| Crystal | Symmetry | Method | Result |
|---|---|---|---|
| orthorhombic CsAgS | Cmcm | hybrid DFT (HSE06) | calculated minimum direct energy gap 3.27 eV; calculated SOC-corrected band gap 2.95 eV |
| MnNpCl5 | C2/c | hybrid DFT (HSE06) | calculated minimum direct energy gap 3.63 eV |
| orthorhombic CsAgFeF₆ | Pnma | r2SCAN+U | calculated minimum direct energy gap 0.83 eV |
| BaSrP2O7 | Pnma | DFT (r2SCAN) | calculated minimum direct energy gap 5.89 eV |